Computed values

ScInN₂ (R3̄m, #166), +0.75% biaxial strain in the (0001) plane
functional: vdW-DF-cx
theoretical minimum vertical band gap: 1.532 eV

Ni2As (Fm-3m)
functional: GAM
K_0: 128 GPa

Al4TeSeS2 (R3m)
functional: r2SCAN+D3(BJ)
lowest optical phonon frequency at Γ (imaginary shown as negative): 21.56 cm⁻¹

β′-MoO₃ (P2₁/c, #14), +4.5% shear strain between [010] and [001]
functional: DFT-r2SCAN
remark: without LO-TO splitting
ω_max(Γ): 1030 cm⁻¹
observed: unstrained MoO3 (Pnma): highest zone-centre phonon 996 cm⁻¹ (298 K, b_u Mo-O1 stretch, infrared spectroscopy)

Nb₂PtPd₃ (Pmm2, #25)
functional: DFT-r2SCAN
remark: without LO-TO splitting
ω_max(Γ): 207 cm⁻¹

NiZn₃ (I4/mmm, #139)
functional: MACE-MPA-0 (machine-learned potential)
volume per atom: 13 Å^3/atom

MgLaCu₂ (Fm3̄m, #225), +3.6% biaxial strain in the (111) plane
functional: HSE12s
lowest optical phonon frequency at Γ (imaginary shown as negative): 54.46 cm⁻¹

InGa₂NAs₂ (Imm2, #44), +3.38% shear strain between [100] and [001]
functional: PET-OMAD-S (machine-learned potential)
remark: without LO-TO splitting
ω_max(Γ): 436 cm⁻¹

CaBePH (P3m1)
functional: MACE-MPA-0 (machine-learned potential)
K_0: 68 GPa

HIrS₂ (P3m1, #156)
functional: DFT-HSE06
formation energy per atom: -0.4 eV atom⁻¹

InCl (Cmcm, #63), +1.5% biaxial strain in the (001) plane, other dimensions held
functional: DFT-PBEsol
remark: without LO-TO splitting
ω_max(Γ): 127 cm⁻¹

PbAs₂Te₄ (R3̄m, #166)
functional: DFT-HSE06
theoretical band gap: 0.8 eV

MgAu2SnSSe3 (Cm)
functional: DFT-PBEsol
remark: without LO-TO splitting
ω_max(Γ): 331 cm⁻¹

Mg4ZnS3Se2 (R3m)
functional: TM
directional harmonic mean hole mass ⟨1/m_h*⟩⁻¹: 0.471 m₀

Mg₂Zn₂SnSiO₈ (C2/m, #12)
functional: DFT-HSE06
theoretical band gap: 4.4 eV

Ti₂CoIr₃ (R3̄m, #166)
functional: DFT-HSE06
formation energy per atom: -0.3 eV atom⁻¹